Simulation summary

## cubic Ti3TlC in Pm-3m, no. 221
DFT-HSE06 results
volume per atom: 15.0 Å^3/atom

## tetragonal Ca2RhN2 in I4/mmm, no. 139
DFT-r2SCAN results
volume per atom: 15.8 Å^3/atom

## monoclinic Au4Cu2LiZn2 in C2/m, no. 12
r2SCAN+SOC results
volume per atom: 14.7 Å^3/atom

## orthorhombic LuSc3CS3 in Amm2, no. 38
PET-OMAD-S (machine-learned potential) results
volume per atom: 16.5 Å^3/atom

## tetragonal Mn2Zr2CGe2 in I4/mmm, no. 139
DFT-PBEsol results
volume per atom: 14.1 Å^3/atom

## cubic LaYPdCu in F-43m, no. 216
PET-OMat-S (machine-learned potential) results
volume per atom: 23.1 Å^3/atom

## monoclinic Cu2ZnIn2SeS4 in Cm, no. 8
DFT-PBEsol results
volume per atom: 21.1 Å^3/atom

## 211 MAX phase Nb2AlC
MS0 results
volume per atom: 14.5 Å^3/atom